{"compound": "Ti2MoNiSi4", "space_group": "Pm", "method": "MACE-MPA-0 (machine-learned potential)", "bulk modulus B [GPa]": 139}
{"compound": "Mg4Ta2Se9", "space_group": "P-3c1", "method": "SevenNet-0 (machine-learned potential)", "bulk modulus B [GPa]": 51}
{"compound": "ZrNF", "space_group": "F-43m, #216", "method": "vdW-DF-C09", "bulk modulus B [GPa]": 213}
{"compound": "KLiS", "space_group": "P63/mmc, #194", "method": "DFT-PBE", "bulk modulus B [GPa]": 27}
{"compound": "ZnCo", "space_group": "Pm-3m", "method": "DFT (LDA)", "bulk modulus B [GPa]": 217}
{"compound": "YAgMg", "space_group": "P-62m", "system": "on the lattice of YAgGe", "method": "PET-MAD-S 1.6 (machine-learned potential)", "bulk modulus B [GPa]": 84}
{"compound": "GaVC2", "space_group": "R3m, #160", "method": "MACE-MPA-0 (machine-learned potential)", "bulk modulus B [GPa]": 163}
{"compound": "GaAl4As4Bi", "space_group": "R3m, #160", "method": "MACE-MPA-0 (machine-learned potential)", "bulk modulus B [GPa]": 69}
{"compound": "ordered Si0.5Sn0.5", "space_group": "P63mc, #186", "method": "DFT-PBEsol", "bulk modulus B [GPa]": 62}
{"compound": "Sc3In2AlN6", "space_group": "Cm, #8", "method": "SevenNet-l3i5+D3(BJ) (machine-learned potential)", "bulk modulus B [GPa]": 201}
{"compound": "ordered Cd0.5Zn0.5O", "space_group": "R3m, #160", "method": "DFT-PBE", "bulk modulus B [GPa]": 104}
{"compound": "YIr5", "space_group": "P6/mmm, #191", "method": "MACE-MPA-0 (machine-learned potential)", "bulk modulus B [GPa]": 239}